Calculated properties

the gas-phase dissociation GaMe2(iBu) → GaMe2 + iBu by ωB97M-V//ωB97X-D3(BJ) (remark: not checked against measurements) → 0 K bond dissociation energy 3.10 eV
IrO2(OH)(g) dissociating to IrO2(g) and OH(g) by B2GP-PLYP-D3(BJ)//ωB97X-D3(BJ) (remark: not checked against measurements) → 0 K bond dissociation energy 3.64 eV
Li–H bond in gas-phase LiH by CCSD(T)//ωB97X-D3(BJ) (remark: not checked against measurements) → 0 K bond dissociation energy 2.40 eV
Mo(CO)(PH3)(g) dissociating to Mo(CO)(g) and PH3(g) by B2GP-PLYP-D3(BJ)//ωB97X-D3(BJ) (remark: not checked against measurements; a ground state's spin is unsure; the neutral has a lower form) → 0 K bond dissociation energy 1.51 eV
the gas-phase dissociation SiHF2Cl → SiF2Cl + H by r²SCAN-D4//ωB97X-D3(BJ) (remark: not checked against measurements) → 0 K bond dissociation energy 3.91 eV
gas-phase dissociation BH3(SMe2) → BH2(SMe2) + H by CCSD(T)//ωB97X-D3(BJ) (remark: not checked against measurements) → 0 K bond dissociation energy 4.03 eV
gas-phase dissociation InMe(NMe2)2 → In(NMe2)2 + CH3 by r²SCAN-D4//ωB97X-D3(BJ) (remark: not checked against measurements) → 0 K bond dissociation energy 2.25 eV
gas-phase dissociation Rh(OMe) → Rh + OCH3 by ωB97M-V//ωB97X-D3(BJ) (remark: not checked against measurements; a ground state's spin is unsure; an atom's spin-orbit lowering may be too small) → 0 K bond dissociation energy 2.67 eV
the gas-phase dissociation PtO(OH) → Pt(OH) + O by CCSD(T)//ωB97X-D3(BJ) (remark: not checked against measurements; some of this molecule's thresholds have a large triples correction; spin-contaminated) → 0 K bond dissociation energy 4.43 eV
PO(OH) + O channel of gas-phase PO2(OH) dissociation by ωB97M-V//ωB97X-D3(BJ) (remark: not checked against measurements) → 0 K bond dissociation energy 4.85 eV
gas-phase dissociation ZnMe2(py) → ZnMe(py) + CH3, py: pyridine by ωB97M-V//ωB97X-D3(BJ) (remark: not checked against measurements) → 0 K bond dissociation energy 3.04 eV
gas-phase dissociation AlPhCl → AlPh + Cl by r²SCAN-D4//ωB97X-D3(BJ) (remark: not checked against measurements) → 0 K bond dissociation energy 3.94 eV
RhCl + Br channel of gas-phase RhClBr dissociation by r²SCAN-D4//ωB97X-D3(BJ) (remark: not checked against measurements) → 0 K bond dissociation energy 2.99 eV
gas-phase dissociation Ti(NEtMe)3 → Ti(NEtMe)2 + NEtMe by PBE0-D3(BJ)//ωB97X-D3(BJ) (remark: not checked against measurements) → 0 K bond dissociation energy 3.37 eV
MoCl(CO)5(g) dissociating to MoCl(CO)4(g) and CO(g) by B2GP-PLYP-D3(BJ)//ωB97X-D3(BJ) (remark: not checked against measurements) → 0 K bond dissociation energy 1.18 eV
gas-phase dissociation ZnEt(iBu) → ZnEt + iBu by PBE0-D3(BJ)//ωB97X-D3(BJ) (remark: not checked against measurements) → 0 K bond dissociation energy 2.78 eV